Simulation summary

formula; space group; functional; remark; formation energy [eV per atom]
orthorhombic ZnSc3S; Cmcm, orthorhombic; vdW-DF2; doubtful: it includes the strain energy of another functional's geometry; -0.91